Calculated properties

1. amorphous Ga-Zn mixed oxide with a molar Ga-to-Zn ratio of 5:1, Ga atom (neighbours O at 1.81, 1.82, 1.87 and 1.88 Å; nearest metal Ga at 3.10 Å; 4.89 Å from the defect) at an O vacancy holding one H (charge 0; as H on metal; the missing O was bonded to 2 Ga and 2 Zn; nearest metals Zn at 1.8 Å, Ga at 1.9 Å, Ga at 2.0 Å, Zn at 2.2 Å and Ga at 3.3 Å): r2SCAN meta-GGA (remark: not checked against measurements; a learned potential made the glass; it may ionize in a larger cell; this method's Ga and In couplings were 30 to 70% too small in two measured radicals; the isotropic part lacks core polarization; this form is never the stable one in HSE06) a_iso for ⁶⁹Ga 174 MHz, principal hyperfine parameter Aii(⁶⁹Ga), smallest by absolute value 170 MHz, intermediate-magnitude ⁶⁹Ga A-tensor principal component 170 MHz, principal ⁶⁹Ga hyperfine coupling constant of largest magnitude 182 MHz